First-principles data

Compound & Symmetry & Functional & Remark & Magnetization M [μB per atom] \\
\hline
Cd2Al2Te5 & C2 & HSE06+D3 & - & 0.00 \\
GaCo2Sb & P2_1 & r²SCAN+rVV10 & the magnetic order is undecided & 0.00 \\
Ba5Ti3O10(O2) & P4/nmm & r²SCAN+rVV10 & - & 0.00 \\
Ca2TeS & R-3m & r²SCAN+rVV10 & - & 0.00 \\